gaseous InH3(AsH3), name: (arsine)trihydridoindium | ωB97M-V//ωB97X-D3(BJ) | As 4p AO contribution to the excess-electron MO (rearranged anion) 61 % | H 1s AO contribution to the excess-electron MO (rearranged anion) 18 % | In 5p AO contribution to the excess-electron MO (rearranged anion) 15 % | ⟨r²⟩^(1/2) of the extra electron's orbital in the rearranged anion 2.4 Å